Calculated properties

| crystal | system | functional | remark | initial-state chemical shift of the In 1s binding energy from its mean in the defect-free film [eV] | initial-state ΔBE(In 1s) vs. the same atom without the defect [eV] |
|---|---|---|---|---|---|
| amorphous InGaZnO4 of low density (4.75 g/cm³) | In atom (bonded to 5 O; 3.46 Å from the defect) at an O vacancy holding two H (charge 0; as two H on metals; the missing O was bonded to 1 In and 3 Zn; nearest metals Zn at 1.8 Å, In at 1.9 Å, Zn at 2.0 Å, Zn at 3.2 Å and Zn at 3.2 Å) | DFT (r2SCAN) | not checked against measurements; a learned potential made the glass; includes a lasting rearrangement of the glass; with the core hole its sign may differ | 0.26 | 0.09 |
| a-In-Zn-O (cation ratio In:Zn = 5:1) | In atom (bonded to 6 O; 2.63 Å from the defect) at interstitial H (charge +1; as a hydroxyl; nearest metals In at 2.5 Å, In at 2.6 Å, In at 2.7 Å, In at 2.8 Å and In at 3.2 Å) | DFT (r2SCAN) | not checked against measurements; a learned potential made the glass; without the cell's charged background, about 0.2 eV higher per unit of positive charge; with the core hole its sign may differ | 0.11 | 0.13 |